Calculated properties

With PET-MAD-S 1.6 (machine-learned potential), we obtain for InGaB2N4 (Amm2) a lowest zone-center optical phonon frequency (negative if imaginary) of 115.0 1/cm.
Calculations on CsCuSe (Cmcm) (ε = +2.4% along [100], all other strain components zero) with DFT (LDA) yield a lowest zone-center optical phonon frequency (negative if imaginary) of 20.85 1/cm.
With rev-vdW-DF2, we obtain for AuPbBi (F-43m) (at the lattice parameters of AuSnBi) a lowest zone-center optical phonon frequency (negative if imaginary) of 80.22 1/cm.
Calculations on ScInN2 (Pmmn) with DFT-PBEsol yield a lowest zone-center optical phonon frequency (negative if imaginary) of 113.1 1/cm, a mean electronic dielectric constant ε∞ of 9.271, a direction-averaged lattice contribution to the thermal conductivity at 300 K of 11.39 W/(m K), a mean phonon thermal conductivity κph at 300 K, excluding phonon-isotope scattering of 11.40 W/(m K) and a mean long-wavelength refractive index of 3.045.
Calculations on LaRu2Si2N (I4/mmm) (+3% uniaxial strain along [110]) with PET-OMat-S (machine-learned potential) yield a lowest zone-center optical phonon frequency (negative if imaginary) of 26.67 1/cm.
Calculations on CsKCd2SPo2 (Cm) with DFT-r2SCAN yield a lowest zone-center optical phonon frequency (negative if imaginary) of 39.52 1/cm.
With DFT-r2SCAN, we obtain for Cd2Si2P3Sb (C2) a lowest zone-center optical phonon frequency (negative if imaginary) of 58.83 1/cm.
Calculations on HfAsSb (P4/nmm) with PET-MAD-S 1.6 (machine-learned potential) yield a lowest zone-center optical phonon frequency (negative if imaginary) of 52.48 1/cm.
Calculations on Ti2CuPb (P4/mmm) with DFT-HSE06 yield a lowest zone-center optical phonon frequency (negative if imaginary) of 85.21 1/cm.
With DFT-PBEsol, we obtain for InGaO3 (Pcca) a lowest zone-center optical phonon frequency (negative if imaginary) of 48.72 1/cm.
Calculations on YTiC (P4/nmm) (at the lattice parameters of YTiO) with DFT-HSE06 yield a lowest zone-center optical phonon frequency (negative if imaginary) of 116.1 1/cm.
Calculations on SrCaAl2Si2O8F2 (C2) (-0.75% (010) biaxial strain) with DFT-PBEsol yield a lowest zone-center optical phonon frequency (negative if imaginary) of 66.80 1/cm, a mean electronic dielectric constant ε∞ of 2.984 and a mean long-wavelength refractive index of 1.727.
Calculations on LaCo2Ga (R-3m) with DFT-r2SCAN yield a lowest zone-center optical phonon frequency (negative if imaginary) of 55.36 1/cm.
With DFT-r2SCAN, we obtain for CdSnO3 (P21/m) (-0.75% uniaxial strain along [010]) a lowest zone-center optical phonon frequency (negative if imaginary) of 54.63 1/cm, a mean electronic dielectric constant ε∞ of 3.988 and a mean long-wavelength refractive index of 1.997.
Calculations on HfZr2 (P6/mmm) with DFT-HSE06 yield a lowest zone-center optical phonon frequency (negative if imaginary) of 102.3 1/cm.
Calculations on VPbO2 (R-3m) (ε = +3% along [1-100], all other strain components zero) with DFT-PBEsol yield a lowest zone-center optical phonon frequency (negative if imaginary) of 36.14 1/cm.